Computed values

cubic B$_{12}$U(211) surface in Fm-3m by r²SCAN → surface energy σ 3.22 J/m²